Si2N2O [Cmc21], Cu on Si's site, charge +1, spin 2, about C1 symmetry, nucleus: O with 1 Si at 1.61 Å and 1 Cu at 1.78 Å, 1.78 Å from the atom with the most spin by r2SCAN on HSE06 geometries => ∫(ρ↑ − ρ↓) dV over the atom's Voronoi cell 0.271 electrons
stack of 4 WS₂ monolayers arranged as AbA CaC AcA CaC, sites lettered from the bottom, anions in capitals by r2SCAN+rVV10 => interplanar spacing across the van der Waals gap between layers 1 and 2 from the bottom 3.128 Å, interplanar spacing across the van der Waals gap between layers 2 and 3 from the bottom 3.127 Å, interplanar spacing across the van der Waals gap between layers 3 and 4 from the bottom 3.135 Å
wurtzite-phase Al₀.₈₆Sc₀.₁₄N (0001) layer between two grounded Ru (0001) contacts, 8 cation planes thick, ordered alloy with zigzag chains of the rarer cation, hcp Ru strained to fit the film, abrupt single-domain model by RPBE on r2SCAN+rVV10 geometries (remark: not checked against measurements) => out-of-plane E-field in the film (negative if depolarizing) 1.8 MV/cm
cubic cobalt disilicide [Fm3̄m], Mg at the Co position by optB86b-vdW on r2SCAN geometries (remark: not checked against measurements) => Mg impurity formation energy, referenced to bulk Mg and bulk Co 3.61 eV
SiI₂N(CH₃)₂ on Si-terminated TaSi₂(101̄2) by rev-vdW-DF2 => net Bader charge of the adsorbate -0.57 e, ΔΦ_ads at an area of 1.53 nm² per adsorbate -0.26 eV, highest harmonic vibrational frequency of the adsorbate 3051 cm⁻¹
monoclinic HfO2 [P21/c], Sn on Hf's site, neutral by HSE06 => nearest-neighbor Sn–O distance 2.03 Å, k_stretch(Sn–O) for the nearest O 8.9 eV/Å², 2nd shortest Sn-O interatomic distance around Sn 2.04 Å, bond-stretching force constant between tin and its 2nd closest oxygen atom 8.0 eV/Å², Sn–O distance (3rd nearest O atom) 2.09 Å, Sn–O stretching force constant for the 3rd nearest O atom 5.5 eV/Å²
reaction SiCl2OC(CH3)(CHC(CH3)(O))* → acac* + SiCl2* on Ni/Si-terminated NiSi(010) (axes b < a < c), acac: acetylacetonate by rev-vdW-DF2 (remark: not checked against measurements) => reaction energy at infinite separation of the adsorbed species -0.68 eV
lone potassium atom on a free-standing one-layer GaSe membrane with one missing Se atom in the top face by HSE06+rVV10 on r2SCAN+rVV10 geometries (remark: the same calculation in r2SCAN+rVV10 missed its lab check; may not be converged) => energy of the transition state for crossing the sheet, with the free atom as zero 1.34 eV, energy relative to an adatom on the pristine sheet at the transition state for passing through 2.36 eV
beta-silicon nitride [P6₃/m], Ge at the Si position, charge -2, atom: N with 2 Si at 1.62 Å, 1.8 Å from the defect by HSE06 ΔSCF on r2SCAN geometries (remark: such values missed their lab check) => N 1s BE shift referenced to the same crystallographic site in the pristine host -3.58 eV, ΔEB(N 1s) relative to the perfect-crystal N site average -3.88 eV
decomposition of chemisorbed or physisorbed CH₃O to surface-bound HCHO and H on Al/Ir-terminated IrAl(110) by RPBE//rev-vdW-DF2 => intrinsic activation energy of the surface step, from the adsorbed reactant 1.01 eV
HF-promoted aqueous hydrolysis of SiCl₃-Cl at the Si-Cl bond, 3 further explicit waters, etchant at 1 mol/L, associative path by PBE0-D3(BJ)/SMD//B3LYP-D4 (remark: this method missed its lab check) => G_rel of the reactant complex (RC) at 25 °C, with the infinitely separated reactants set to zero 36.2 kJ mol⁻¹, ΔG_TS1 referenced to the separate reactants (Si–F bond making and H transfer, T = 25 °C) 58.7 kJ mol⁻¹, ΔG(INT1, adduct) at 25 °C relative to separated reactants 3.3 kJ mol⁻¹, Gibbs energy of the Si–O bond-forming transition state (TS2) at 25 °C measured from the reactants at infinite separation 25.6 kJ mol⁻¹, ΔG(IM2) relative to isolated reactants (adduct, T = 25 °C) 7.0 kJ mol⁻¹, Gibbs energy ΔG at 25 °C of the third TS referenced to the separated reactants (Si–F bond rupture accompanied by 2 hydrogen transfers) 61.9 kJ mol⁻¹
gaseous ZnMe(dmae), name: (2-dimethylaminoethoxo)(methyl)zinc by ωB97M-V without VV10//ωB97X-D3(BJ) => dipole moment 4.27 D